Simulation summary

Calculations on AgInN2Sr6 [P-6m2] with r²SCAN yield a volume of 30.6 Å³/atom.
With r²SCAN, we obtain for Bi2CsCuS4 [Cmc2_1] an electronic permittivity of 10.74.
With Boltzmann equation in PET-MAD (on a structure that the potential relaxed and DFT didn't), we obtain for ZnCN2 [Cmc21] (temperature: 300) a mean lattice thermal conductivity at 300 K by the Boltzmann equation in a learned potential of 9.60 W/(m K), a lattice thermal conductivity in its best direction at 300 K by the Boltzmann equation in a learned potential of 11.50 W/(m K), a lattice thermal conductivity in its worst direction at 300 K by the Boltzmann equation in a learned potential of 7.50 W/(m K), a ratio of the best direction's lattice thermal conductivity to the worst's at 300 K by the Boltzmann equation in a learned potential of 1.53, a mean lattice thermal conductivity with one isotope of each element at 300 K by the Boltzmann equation in a learned potential of 9.80 W/(m K) and a mean width of the phonons, as a share of their frequency, at 300 K by the Boltzmann equation in a learned potential of 2.7 %.
Calculations on Ag6ZnGa [Fm-3m] with PBEsol, quasi-harmonic to first order yield a mean linear thermal expansion at 300 K by PBEsol of 20.4 10⁻⁶/K and a mean Grüneisen parameter at 300 K by PBEsol of 2.73.
With HSE, we obtain for CCa2F2N2 [P-1] a volume of 13.6 Å³/atom.
With r²SCAN, we obtain for BiO6SbTi [P312] an electronic permittivity of 5.41, a lowest optical vibration of 25 cm⁻¹ and a highest vibration at Γ, with the longitudinal shift of 706 cm⁻¹.
With r2SCAN+rVV10, we obtain for BaMgSnBi [I4/mmm] a theoretical band gap of 0.00 eV.
Calculations on Cu2FeGaS4 [I-4] with r2SCAN+rVV10 yield an electron effective mass of 2.68 m_e.
With r²SCAN, we obtain for CsBi2ClF6 [Imm2] an electronic permittivity of 3.06.
With r²SCAN, we obtain for Li2SnSe3 [Cc] a density of 3.97 g/cm³, an energy above competing phases of -17 meV/atom and a cohesive energy of 3.30 eV/atom. In experiments on Li2SnSe3 (monoclinic), the density is 4.078 g/cm³ (single crystal, calculated from X-ray cell).
Calculations on CoLi2NiO4 [P2/m] with r2SCANh yield a volume of 8.1 Å³/atom.
Calculations on B2Ir2La [I4/mmm] with linear response in PBEsol yield an electron-phonon coupling λ of 0.31.
Calculations on H6K2LiSc [Fm-3m] with the Bethe-Salpeter equation (on r2SCAN's bands) yield a binding energy of the lowest singlet exciton by the Bethe-Salpeter equation of 1.702 eV, a height of the first bright exciton above the lowest singlet of 139 meV, a separation of the lowest singlet from the first that isn't dark of 139 meV, a total oscillator strength of the first bright exciton of 3.71 per nm³, a best-polarised oscillator strength of the first bright exciton of 3.7 per nm³ and a height of the lowest singlet exciton above the lowest triplet of 263.0 meV.
With r²SCAN, we obtain for CaO2Rb2 [Ibam] a volume of 22.2 Å³/atom.
Calculations on HO3RbTi [Ama2] with r²SCAN yield a magnetic moment of 0.00 μB/atom.
With r²SCAN, we obtain for FeB-type SiTh a magnetic moment of 0.00 μB/atom.
With rev-vdW-DF2, we obtain for AlC2LiN4 [C2/m] a magnetic moment of 0.00 μB/atom.
Calculations on Heusler CuAuZn2 [Fm-3m] with GGA-PBEsol yield a density of 11.66 g/cm³ and a states at Fermi level of 0.24 per eV per atom.
Calculations on Pb6S17Sb6 [P2_12_12] with r²SCAN yield a density of 5.68 g/cm³, an energy above competing phases of 10 meV/atom and a cohesive energy of 3.28 eV/atom. In experiments on Pb6S17Sb6 (moëloite, orthorhombic, P2221), the density is 5.86 g/cm³ (calculated from X-ray cell).
With r2SCAN, for the best-conducting or the mean polarisation, we obtain for Mo3RbS3 [P6_3/m] a photon energy at which transitions between bands give an ε2 of 1 for the best-conducting or the mean polarisation of 2.11 eV and an energy of the lowest plasmon for the best-conducting or the mean polarisation of 0.85 eV.
With r2SCAN+rVV10, we obtain for ClTe2 [Pnma] a density-of-states mass of the electrons of 4.59 mₑ, an electron mass in the lightest direction of 0.70 mₑ, an electron mass in the heaviest direction of 2.88 mₑ, an electrons' distance to the next band at their edge of 0.44 eV, a density-of-states mass of the holes of 1.16 mₑ and a hole mass in the lightest direction of 0.20 mₑ.
Calculations on Cs3Rh6Bi2As4 [I4mm] with r²SCAN yield a magnetic moment of 0.00 μB/atom.
With HSE, we obtain for Cs2PtSb2 [Cmcm] a theoretical least direct gap of 1.43 eV.
With r2SCAN+rVV10, we obtain for ZrICl [C2/m] an electron mass in the lightest direction of 0.40 mₑ, a density-of-states mass of the electrons of 7.17 mₑ, an electrons' distance to the next band at their edge of 0.82 eV, an electrons' least distance to the next band, among the states near their edge of 0.50 eV, a hole mass in the lightest direction of 0.82 mₑ and a hole mass in the heaviest direction of 1.84 mₑ.